Simulation summary

| Compound | Space group | Theory | Result |
|---|---|---|---|
| monoclinic copper platinum sulfide CuPtS4 | C2/c | r2SCAN+rVV10 | monolayer WF 5.30 eV; layer height h from lowest to highest nucleus 2.72 Å; repeat distance per layer in the bulk 4.38 Å; shortest interatomic distance between layers 3.18 Å |
| monoclinic gallium vanadium iodide GaVI4 | P2/m | r2SCAN+U+rVV10 | monolayer WF 4.90 eV; net moment μ_net of the free-standing layer 2.21 μB per formula unit; layer height h from lowest to highest nucleus 3.33 Å; repeat distance per layer in the bulk 6.72 Å; shortest interatomic distance between layers 4.13 Å |